compound  system  method  4th to 5th shortest Ta–C interatomic distance [Å]  radial spring constant between tantalum and the 4th to 5th closest carbon atoms [eV/Å²]  Ta–Si distance (2nd to 3rd nearest Si atoms) [Å]  bond-stretching force constant between tantalum and each of its 2nd to 3rd closest silicon atoms [eV/Å²]  4th to 5th shortest Ta–Si interatomic distance [Å]  radial spring constant between tantalum and the 4th to 5th closest silicon atoms [eV/Å²]
4H-SiC  Ta in an interstitial position, 4H host, defect charge +3  DFT (r2SCAN)  2.33  4.1  2.43  12.2  2.50  10.4